Formula & Space group & System & Functional & Calculated band gap [eV] \\
\hline
LaPtInO6 & P312 & same cell size and shape as LaPtAlO6 & optB88-vdW & 0.00 \\